Calculated properties

DFT-PBEsol predicts that B4 C2 Ce2 Co1 Ir3 (space group C222, No. 21) has an average volume per atom of 12.1 Å3/atom. DFT (r2SCAN) predicts that Au1 Rh1 Se2 (space group P6₃/mmc, No. 194) (shear strain of +2.25% between the [0001] and [112̄0] directions) has a calculated E_gap of 0.32 eV. DFT-PBEsol predicts that a sheet of MoTe2 (+0.8% biaxial strain in its plane) has an electronic density of states near the Fermi level (within about 0.2 eV) of 0.256 states/eV per atom, an energy difference ΔE with respect to the unstrained lattice of 1.697 meV atom⁻¹ and an average in-plane stress (tensile positive) of 0.991 N/m. DFT-PBEsol gives ZnMg4S2Se3 (space group I-4m2) a CBM effective mass of 0.20 m_e. PBEsol+SOC gives NiAgF4 (space group C2/m) (on the lattice of PdAgF4) an electronic density of states near the Fermi level (within about 0.2 eV) of 0.324 states/eV per atom, a highest spin moment of any atom of 0.800 μB and a maximum absolute m_orb over all atomic sites of 0.160 μB. vdW-DF2 gives Al1 Cu1 Mn1 Pt1 (space group F4̄3m, No. 216) (parallel magnetic moments) an average volume per atom of 15.0 Å3/atom. hybrid DFT (HSE06) predicts that Bi1 Fe1 Nb1 O6 Sr1 (space group R3, No. 146) has a calculated E_gap of 2.54 eV. GFN1-xTB (tight binding) predicts that SbGa3P2As2 (space group Cm) has a G_VRH of 30.84 GPa, a Young's modulus E in the Hill approximation of 79.29 GPa, a Poisson's ratio (Voigt–Reuss–Hill average) of 0.286, an aggregate compressional wave velocity VP of 4.478 km/s, a transverse acoustic velocity vT in polycrystalline form of 2.453 km/s and a θD from the mean sound velocity of 290.7 K.